DFT results

According to DFT (PBEsol), a neutral Ti monovacancy (V<sub>Ti</sub>) (site 2 of 2) in TiSi<sub>2</sub>C<sub>3</sub> in Cm (48-atom cell) has a calculated widest gap in the density of states around E<sub>F</sub> of 0.542 eV and a calculated highest occupied to lowest unoccupied eigenvalue gap of 0.542 eV.
At the DFT (r2SCAN) level, AlMn<sub>3</sub>V<sub>2</sub> in P4/mmm (remark: doubtful) shows an a-axis lattice constant of 3.041 Å, a unit-cell edge length c of 8.882 Å, a density of 5.936 g/cm³, an average nearest-neighbor distance of 2.587 Å and a smallest interatomic separation of 2.563 Å.
At the DFT (PBEsol) level, a (110)-oriented film of SnPd<sub>2</sub>Ti (about 9 Å thick, with Fe for the outermost Pd) (remark: doubtful) shows a density of electronic states g(E) within roughly 0.2 eV on either side of the Fermi level of 0.819 states/eV per atom, a degree of spin polarisation around E<sub>F</sub> of -6.77 % and a largest single-site spin moment (m<sub>max</sub>) of 1.642 μ_B.
At the MACE-MPA-0 (machine-learned potential) level, CdHfO<sub>3</sub> (cadmium hafnate) in R-3 shows a cell volume per atom of 13.5 Å3/atom.
According to DFT (r2SCAN), vanadium-site Mg (Mg<sub>V</sub>) in A15 IrV<sub>3</sub> (1 in 24) has a substitution energy of 1.55 eV.
According to DFT (r2SCAN), Sn<sub>5</sub>Ag<sub>6</sub>Ca<sub>3</sub>Si in Fmm2 has a density of 6.507 g/cm³, an average nearest-neighbor distance of 2.808 Å, an a-axis lattice constant of 6.372 Å, a unit cell dimension b of 19.25 Å, a unit-cell edge length c of 11.56 Å and a mean Si–neighbor distance (5 nearest neighbors) of 2.570 Å.
According to DFT (PBEsol), Ta<sub>4</sub>PbCd<sub>3</sub>O<sub>14</sub> in R-3m has a hole effective mass m<sub>h</sub>* harmonically averaged over directions of 1.522 m_e and a formation energy referenced to the Fd-3m phases of Pb<sub>2</sub>Ta<sub>2</sub>O<sub>7</sub> and Cd<sub>2</sub>Ta<sub>2</sub>O<sub>7</sub> of -21.69 meV/atom.
According to MACE-MPA-0 (machine-learned potential), Mo<sub>2</sub>TaSe<sub>3</sub>S<sub>3</sub> in Cm (remark: doubtful: it includes the strain energy of another functional's geometry) has an E<sub>form</sub> of -0.81 eV/atom.